Computed values

Formula  Case  Method  Remark  ⟨d⟩ of the stretching bonds [Å]
low-cristobalite SiO2(101) (single-silanol coverage: 4.9 nm⁻²)  band of the symmetric N-H stretch of NH2 bonded to Mo (one mode per cell) at the reacting site after the step O-MoCl4* + NH3 → O-MoCl3(NH2)* + HCl (earlier: MoCl5 binds at O-H and loses Cl as HCl), 1.6 nm² cell  rev-vdW-DF2  the product may have lower forms  1.027
(2×1) reconstruction of clean Si(001)  band of the Ge-B stretch of BH2 bonded to two Ge (mixed with the skeletal bend at Ge bonded to B, Ge and two Si; the lower in wavenumber of 2 such; one mode per cell) at the reacting site after the step BH3(g) → BH2* + H* (at the two atoms of one dimer (bare Ge and bare Ge)), 2.4 nm² cell  DFT (PBEsol)  the product may have lower forms  2.168